| Formula | Symmetry | System | Method | Energy of formation [eV per atom] | experimental value |
|---|---|---|---|---|---|
| HfSc$_{2}$O$_{5}$ | Cmcm, #63 | - | r2SCAN | -3.82 | - |
| AlInCu$_{2}$Se$_{4}$ | I$\bar{4}$, #82 | - | HSE06 | -0.70 | - |
| SrSn3Se4 | R3m | - | HSEsol | -0.89 | - |
| HgLi$_{2}$GeO$_{4}$ | I$\bar{4}$2m, #121 | - | r2SCAN+rVV10 | -1.72 | - |
| ordered Mg$_{0.75}$Hg$_{0.25}$Se | P$\bar{4}$3m, #215 | - | r2SCAN+rVV10 | -1.14 | - |
| Mn (manganese metal) | Im$\bar{3}$m, #229 | - | r2SCAN+rVV10 | 0.00 | Mn (β, P4332): formation enthalpy = 2 kJ/mol, or 0.021 eV/atom (298 K) |
| γ-Sr$_{2}$GeSe$_{4}$ | - | - | r2SCAN+rVV10 | -1.51 | - |
| Zr$_{3}$C$_{2}$ | R$\bar{3}$m, #166 | - | r2SCAN+rVV10 | -0.87 | - |
| SnMnSb | Fmmm, #69 | - | r2SCAN | 0.02 | - |
| CrNaK$_{2}$F$_{6}$ | Fm$\bar{3}$m, #225 | - | r2SCAN+U | -3.15 | - |
| SnMg$_{3}$O | Pm$\bar{3}$m, #221 | - | r2SCAN | -1.14 | - |
| Ga$_{3}$In$_{2}$Y$_{3}$O$_{12}$ | Ia$\bar{3}$d, #230 | - | HSE06 | -2.58 | - |
| Sn$_{2}$Zr$_{5}$C$_{3}$ | R$\bar{3}$m, #166 | - | r2SCAN | -0.92 | - |
| Mn$_{3}$Sr$_{2}$O$_{8}$ | C2/m, #12 | - | r2SCAN | -2.47 | - |
| Ni$_{4}$MgY | F$\bar{4}$3m, #216 | - | r2SCAN | -0.34 | - |
| In$_{2}$Ba$_{3}$N$_{4}$ | Pnna, #52 | - | HSE06 | -0.27 | - |
| AlPSe2S2 | P222 | - | r2SCAN+rVV10 | -0.55 | - |
| Sr$_{2}$Sc$_{2}$B$_{4}$O$_{11}$ | P$\bar{1}$, #2 | - | r2SCAN | -3.17 | - |
| chalcopyrite lithium indium telluride | I$\bar{4}$2d, #122 | - | HSE06 | -0.77 | - |
| KGeIO$_{6}$ | P312, #149 | - | HSE06 | -1.03 | - |
| LiTlNiF6 | P42nm | - | r2SCAN+U | -2.37 | - |
| Bi$_{2}$Sr$_{2}$O$_{2}$Te$_{3}$ | C2/m, #12 | - | r2SCAN | -1.53 | - |
| SrPtGe | Pnma | - | r2SCAN | -0.85 | - |
| Co$_{3}$VNb$_{2}$ | P6$_{3}$/mmc, #194 | - | r2SCAN | -0.12 | - |
| ZnNi$_{3}$Sc$_{3}$ | Cmcm, #63 | - | r2SCAN | -0.46 | - |
| Mo$_{3}$Nb$_{3}$Ge$_{2}$ | R32, #155 | - | r2SCAN | -0.33 | - |
| wurtzite indium(III) phosphide | - | - | r2SCAN+rVV10 | -0.35 | InP (F-43m): formation enthalpy = -88.7 kJ/mol, or -0.46 eV/atom (298 K) |
| MoTeS | P$\bar{3}$m1, #164 | - | optB86b-vdW | -0.53 | - |
| B1 lead(II) selenide | - | treated as non-magnetic | rev-vdW-DF2 | -0.56 | PbSe (Fm-3m): formation enthalpy = -102.9 kJ/mol, or -0.5332 eV/atom (298 K) |
| SnAg$_{7}$ | P$\bar{6}$m2, #187 | - | r2SCAN+rVV10 | 0.00 | - |
| IrGeAs | Pmn21 | - | r2SCAN+rVV10 | -0.41 | - |
| wurtzite beryllium telluride | P6$_{3}$mc, #186 | - | r2SCAN | -0.46 | - |